With r2SCAN meta-GGA, we obtain for one impact of a neutral 25 eV Ar atom on initially bare Si(100), with buckled dimers (p(2×2)), after adding 13.5 F per nm² (incident along the normal, aimed at a point 0.1 Å from the highest Si atom, on a line that passes 1.30 Å from F 0.8 Å above the top and 1.50 Å from F 0.6 Å above the top, slab at 0 K) (remark: not checked against measurements; one trajectory, not a mean) a post-impact energy of the relaxed slab and all species leaving it, kinetic energy excluded, with respect to the original slab and the isolated projectile of 2.04 eV.